Computed values

According to HSE06, tetragonal gallia in I4/mmm has a calculated bandgap energy of 2.5 eV. In the lab, Ga2O3 (C2/m) shows a band gap of 4.9 eV (bulk). At the r2SCAN level, YOBr in Pmmn shows a mass per unit volume of 4.15 g/cm^3, a signed distance to the hull of all other phases (positive above) of 62 meV per atom and an E_coh of 5.93 eV per atom. According to r²SCAN+rVV10, a tetragonal Lu₂PoO₂(001) slab in I4/mmm has an E_vac − E_VBM of 5.5 eV. At the band alignment in G0W0 (on r²SCAN's bands) level, the (110) surface of TlGaS2 in I4/mcm shows a quasiparticle ionisation energy (IE) from G_0W_0 of 5.47 eV and a depth of the G0W0 conduction band minimum below the vacuum level at the most stable surface of 3.74 eV. At the DFT code (r²SCAN) level, AlSb with 10^20.7 germanium dopant atoms per cubic centimetre, synthesized at 900 °C with the anion share set to 0 shows a log10 hole carrier concentration (cm-3) of 20.62 and a thermodynamic supersaturation of 0.139 eV. According to our DFT code (r²SCAN), MoS2 with 50% WS2, doped with 10^20.61 cm⁻³ Ta, grown at 1100 °C with anion share 0.8 has a log10 hole carrier concentration (cm-3) of 20.61 and a thermodynamic supersaturation of -0.180 eV. At the DD-r²SCANH with spin-orbit coupling level, monoclinic Ge₂SiO₆ in C2 shows an Eg^dir − Eg (DD-r2SCANH) of 0.09 eV. At the r²SCAN+rVV10 level, an orthorhombic PtBa₃O(121) slab in Pnma shows a work function of 2.5 eV. At the VASP (PBE) level, 100 nm thick Ge layer doped with 4×10²⁰ cm⁻³ Ga on a substrate with 1×10¹⁶ cm⁻³ Sb after annealing for 6 s at 780 °C shows an active dopant concentration at zero depth of 35.9 10¹⁹ cm⁻³. According to HSE06+D3, Na2PdCl6 in R-3 has a calculated Eg^dir of 2.92 eV, a mass per unit volume of 3.01 g/cm^3 and a signed distance to the hull of all other phases (positive above) of 12 meV per atom. According to r2SCAN, monoclinic TlVO₃·H₂O in P2₁ has a calculated bandgap energy of 2.7 eV. According to r2SCAN, A-lanthanum(III) oxide has a formation energy of -3.7 eV per atom. Measurements on La2O3 (P-3m1) find a formation enthalpy of -1800 kJ/mol, or -3.7 eV/atom (298 K).